When the gas-phase reaction HfF(OH)3 → HfF(OH)2 + OH is calculated with a collision-limit estimate on ωB97M-V//PBE0-D3(BJ) (remark: not checked against measurements), the log10 of the upper limit to the high-pressure-limit rate constant (s⁻¹) at 200 °C is -42.5, the log10 of the upper limit to the high-pressure-limit rate constant (s⁻¹) at 300 °C is -32.1 and the log10 of the upper limit to the high-pressure-limit rate constant (s⁻¹) at 400 °C is -24.8.

When the gas-phase reaction CuH → Cu + H is calculated with a collision-limit estimate on PBE0-D3(BJ) (remark: not checked against measurements), the log10 of the upper limit to the high-pressure-limit rate constant (s⁻¹) at 200 °C is -12.9, the log10 of the upper limit to the high-pressure-limit rate constant (s⁻¹) at 300 °C is -8.0 and the log10 of the upper limit to the high-pressure-limit rate constant (s⁻¹) at 400 °C is -4.5.

When the gas-phase reaction InCl3(NHMe2) → InCl3 + HNMe2 is calculated with a collision-limit estimate on PBE0-D3(BJ) (remark: not checked against measurements), the log10 of the upper limit to the high-pressure-limit rate constant (s⁻¹) at 200 °C is 2.7, the log10 of the upper limit to the high-pressure-limit rate constant (s⁻¹) at 300 °C is 5.4 and the log10 of the upper limit to the high-pressure-limit rate constant (s⁻¹) at 400 °C is 7.3.

When the gas-phase reaction GaH2(OH) → GaH2 + OH is calculated with a collision-limit estimate on PBE0-D3(BJ) (remark: not checked against measurements), the log10 of the upper limit to the high-pressure-limit rate constant (s⁻¹) at 200 °C is -30.6, the log10 of the upper limit to the high-pressure-limit rate constant (s⁻¹) at 300 °C is -22.2 and the log10 of the upper limit to the high-pressure-limit rate constant (s⁻¹) at 400 °C is -16.3.

When the gas-phase reaction [In(NHtBu)3]2 → 2 In(NHtBu)3 is calculated with a collision-limit estimate on PBE0-D3(BJ) (remark: not checked against measurements), the log10 of the upper limit to the high-pressure-limit rate constant (s⁻¹) at 200 °C is -0.6, the log10 of the upper limit to the high-pressure-limit rate constant (s⁻¹) at 300 °C is 3.5 and the log10 of the upper limit to the high-pressure-limit rate constant (s⁻¹) at 400 °C is 6.3.

We ran a collision-limit estimate on ωB97M-V//PBE0-D3(BJ) on the gas-phase reaction GaMe2(SiMe3) → GaMe2 + SiMe3 (remark: not checked against measurements) and found that its log10 of the upper limit to the high-pressure-limit rate constant (s⁻¹) at 200 °C is -13.9, its log10 of the upper limit to the high-pressure-limit rate constant (s⁻¹) at 300 °C is -8.3 and its log10 of the upper limit to the high-pressure-limit rate constant (s⁻¹) at 400 °C is -4.4.

We ran a collision-limit estimate on ωB97M(2)//PBE0-D3(BJ) on the gas-phase reaction GaH2Cl → GaH2 + Cl (remark: not checked against measurements) and found that its log10 of the upper limit to the high-pressure-limit rate constant (s⁻¹) at 200 °C is -32.8, its log10 of the upper limit to the high-pressure-limit rate constant (s⁻¹) at 300 °C is -24.2 and its log10 of the upper limit to the high-pressure-limit rate constant (s⁻¹) at 400 °C is -18.2.

When the gas-phase reaction [Li(OEt)]2 → 2 Li(OEt) is calculated with a collision-limit estimate on r2SCAN-D4//PBE0-D3(BJ) (remark: not checked against measurements), the log10 of the upper limit to the high-pressure-limit rate constant (s⁻¹) at 200 °C is -7.5, the log10 of the upper limit to the high-pressure-limit rate constant (s⁻¹) at 300 °C is -2.9 and the log10 of the upper limit to the high-pressure-limit rate constant (s⁻¹) at 400 °C is 0.4.

We ran a collision-limit estimate on ωB97M(2)//PBE0-D3(BJ) on the gas-phase reaction Hf(NHMe)(OMe)3 → Hf(OMe)3 + NHMe (remark: not checked against measurements) and found that its log10 of the upper limit to the high-pressure-limit rate constant (s⁻¹) at 200 °C is -23.4, its log10 of the upper limit to the high-pressure-limit rate constant (s⁻¹) at 300 °C is -15.7 and its log10 of the upper limit to the high-pressure-limit rate constant (s⁻¹) at 400 °C is -10.3.

When the gas-phase reaction [CaCl2]2 → 2 CaCl2 is calculated with a collision-limit estimate on ωB97M(2)//PBE0-D3(BJ) (remark: not checked against measurements), the log10 of the upper limit to the high-pressure-limit rate constant (s⁻¹) at 200 °C is -6.5, the log10 of the upper limit to the high-pressure-limit rate constant (s⁻¹) at 300 °C is -2.4 and the log10 of the upper limit to the high-pressure-limit rate constant (s⁻¹) at 400 °C is 0.5.

We ran a collision-limit estimate on CCSD(T)//PBE0-D3(BJ) on the gas-phase reaction TiCl3(OPh) → TiCl3 + OPh (remark: not checked against measurements) and found that its log10 of the upper limit to the high-pressure-limit rate constant (s⁻¹) at 200 °C is -17.9, its log10 of the upper limit to the high-pressure-limit rate constant (s⁻¹) at 300 °C is -11.5 and its log10 of the upper limit to the high-pressure-limit rate constant (s⁻¹) at 400 °C is -7.0.

We ran a collision-limit estimate on ωB97M-V//PBE0-D3(BJ) on the gas-phase reaction BCl2(OtBu) → BCl2 + OtBu (remark: not checked against measurements) and found that its log10 of the upper limit to the high-pressure-limit rate constant (s⁻¹) at 200 °C is -43.2, its log10 of the upper limit to the high-pressure-limit rate constant (s⁻¹) at 300 °C is -32.2 and its log10 of the upper limit to the high-pressure-limit rate constant (s⁻¹) at 400 °C is -24.5.